At the DFT (r2SCAN) level, the recoil ejection of HfBr from the surface of Br-exchanged hydroxylated monoclinic HfO2(-111) slab with 2.3 terminal and 2.3 bridging OH nm⁻² and 3.1 Br nm⁻² in place of OH (kick along the outward surface normal applied to HfBr as a unit, bridging ligands included, 5 Hf-O, 1 Hf-Br and 1 Br-Hf surface bonds, Hf 2.05 Å beneath the topmost atom, 1.31 nm² supercell, T = 0 K) (remark: not checked against measurements) shows an unrelaxed binding energy of HfBr (cost of removal as a neutral unit, all atoms fixed) of 21.05 eV.
According to DFT (r2SCAN), Rh incorporated on the B sublattice (RhB) in titanium boride (TiB2) (P6/mmm, no. 191) (element-rich limits at μ_i = μ_i(pure element) or where a vacancy formation energy reaches zero, other compounds neglected) (remark: not checked against measurements; may not be converged with the cell's size) has a defect formation energy of dissolved Rh, Ti-rich chemical potentials, bulk Rh reference of 4.11 eV and a defect formation energy of dissolved Rh, B-rich chemical potentials, bulk Rh reference of 5.79 eV.
According to RPBE//r2SCAN+rVV10, the reaction Al(acnac)2* + F* → AlF(acnac)2(g) (acnac = 4-iminopent-2-en-2-olate) at the added Al atom (originally bonded to 5 F) on α-AlF3(01-12) with a single AlF3 ad-unit (1.92 nm² supercell) (remark: not checked against measurements) has an E_des of the etch product of 1.27 eV.
At the transition-state theory with Eckart tunneling on PBE0-D3(BJ)//ωB97X-D3(BJ) level, the protolytic elimination of HCl from GeCl(NH2)3 + NH3 to form Ge(NH2)4 in the gas phase (remark: the same calculation in ωB97M-V missed its lab check on rates) shows a log10 k at 100 °C (high-pressure limit, k in cm³ molecule⁻¹ s⁻¹) of -19.9, a log10 k at 200 °C (high-pressure limit, k in cm³ molecule⁻¹ s⁻¹) of -17.9, a log10 k at 300 °C (high-pressure limit, k in cm³ molecule⁻¹ s⁻¹) of -16.7 and a log10 k at 400 °C (high-pressure limit, k in cm³ molecule⁻¹ s⁻¹) of -16.1.
According to PBEsol+SOC + Landauer transport, Si at the Σ5 (001) twist grain boundary in fcc Ir (substituting for Ir, 2.71 solute atoms per nm²) (remark: the same calculation in r2SCAN missed its lab check on pure metals' clean boundaries; may not be converged) has a RA_doped − RA_clean of 0.061 fΩ m², an areal resistance of 0.672 fΩ m², a ⟨R⟩, average electron reflection probability of 56.4 % and a specific Landauer conductance (per unit area) of 0.8386 ×10¹⁵ S/m².
At the rev-vdW-DF2 level, the band of the Ru-C stretch of C bonded to O and Ru (one mode per cell) at the reacting site before the step W(CO)5* → W(CO)4* + CO* (earlier: W(CO)6 dissociates at its bond to CO) on Ru(0001) with no preadsorbed species (1.0 nm² surface cell) (remark: not checked against measurements) shows an IR intensity per cell from the dynamic dipole normal to the surface of 0.2 km/mol.
According to ωB97X-D3(BJ), the gas-phase protolysis Sn(N(CH3)2)4 + HCOOH → Sn(N(CH3)2)3(HCOO) + HN(CH3)2 has a 298 K reaction entropy at 1 bar of 14.5 J/(mol K) and a zero-point energy correction to the reaction enthalpy of 4.0 kJ mol⁻¹.
At the DFT (r2SCAN) level, an O atom (neighbours Zn at 1.99 Å (which has 5 O), Zn at 2.05 Å (4 O), In at 2.06 Å (4 O), Zn at 2.07 Å (5 O); 2.98 Å from the defect) at an O vacancy holding one H (charge +1; as H on metal; the missing O was bonded to 2 In and 2 Zn; nearest metals Zn at 1.9 Å, In at 2.3 Å, Zn at 2.6 Å, In at 2.7 Å and Zn at 3.1 Å) in a-InZnO (In:Zn = 1:2) (remark: such values missed their lab check; a learned potential made the glass) shows a ¹⁷O C_Q of -3.54 MHz and an EFG asymmetry parameter η of 0.44.
According to RPBE on r2SCAN geometries, vacancy-mediated migration of Os in niobium nitride (NbN) (P-6m2, no. 187) (N-site species + V_N pair, chemical-potential range cut off by elemental precipitation or spontaneous vacancies, stability against other compounds not imposed) (remark: the same calculation in r2SCAN missed its lab check; may not be converged with the cell's size; diffusion in real samples may be far faster) has an activation energy of diffusion with equilibrium vacancies, Nb-rich of 3.05 eV and an activation energy of diffusion with equilibrium vacancies, N-rich of 4.96 eV.
According to hybrid DFT (HSE06), Li on Zn's site next to Mg on Zn's site in InGaZnO4 (P2/m) (Ga and Zn ordered in rows, charge +1, spin 1, about Cs symmetry, nucleus: Mg with 5 O at 1.97 to 2.17 Å, part of the defect, 4.11 Å from the atom with the most spin) (remark: the isotropic part lacks core polarization) has a ²⁵Mg HFC principal component A_ii (smallest in magnitude) of -0.01 MHz, an intermediate-magnitude principal value of the ²⁵Mg hyperfine tensor of 0.13 MHz and a ²⁵Mg principal hyperfine coupling constant of largest magnitude of 0.15 MHz.
According to DFT-PBEsol, the [010] step on the (100) surface of Ni (Fm-3m, no. 225) (no reconstruction, monolayer-high) (remark: the same calculation in r2SCAN+rVV10 missed its lab check) has an edge energy per length divided by that of the step parallel to [011] of 1.35 and a step formation energy β per unit length extrapolated to infinite terrace width from 5.2–12.1 Å wide terraces of 115.9 meV/Å.
At the r2SCAN on r2SCAN+rVV10 geometries level, a Zn atom (bonded to 2 C, and to 2 Ni and Si of the surface) of intact adsorbed ZnEt2 on pristine NiSi(010) in the Pnma setting with b as the smallest lattice parameter (surface concentration Γ = 0.44 nm⁻²) (remark: the thin slab distorts; the surface is metastable, as it has a lower form; at best metastable, as a reacted form is lower) shows an atoms-in-molecules (AIM) charge on Zn in the ground state of 0.63 e, a Bader charge on core-ionised Zn, counting the hole's positive charge of 1.03 e and a screening electrons gained by the adsorbate with the core hole (Bader count, which overstates charge transfer) of 0.66.